First-principles data

We ran DFT (PBEsol) on rhombohedral Nb$_{2}$Si$_{3}$C$_{5}$ (R3m) and found that its unit cell dimension a is 3.173 angstrom, its lattice parameter c is 40.64 angstrom, its density is 4.641 g/cm^3 and its avg. NN distance r$_{NN}$ is 1.938 angstrom.
We ran rev-vdW-DF2 on Mn2P2S3Se3 (R3) and found that its theoretical direct band gap is 0.973 eV.